Simulation summary

Task: estimate the harmonic transition-state theory on RPBE//rev-vdW-DF2 result for the reaction Mo((CH3)3CN)2* → Mo((CH3)3CN)* + (CH3)3CN* on Si-terminated tetragonal MoSi2(112) (remark: the saddle has no imaginary mode on a rigid slab; a much lower path may exist).
Answer: lg(k_fwd/s⁻¹) at 200 °C -2.4, lg(k_fwd/s⁻¹) at 300 °C 0.2, lg(k_fwd/s⁻¹) at 400 °C 2.0 and log10 of the reverse rate coefficient in s⁻¹ per surface site at 300 °C, for unit coverages of the reacting species -3.3

Task: estimate the r2SCAN+rVV10 result for the reaction O-H* + SiMe3(NC4H8) → O-SiMe3* + pyrrolidine (first ligand exchange) on amorphous SiO2 with 4.1 OH per nm² (1.45 nm² cell) (remark: one patch of a glass that a learned potential made; the saddle covers only part of the step).
Answer: zero-point correction to the activation barrier (from an intermediate) 0.03 eV and zero-point vibrational energy (ZPVE) correction to the TS energy, relative to the separated reactants 0.04 eV